compound & space group & theory & remark & density of states N(E) averaged over approximately E$_F$ ± 0.2 eV [states/eV per atom] & largest atomic spin magnetic moment [Bohr magnetons] & largest single-atom μ$_{orb}$ (magnitude) [Bohr magnetons] \\
\hline
Fe5Ni & C2/m & PBEsol+SOC & not the ground state & 1.517 & 1.279 & 0.035 \\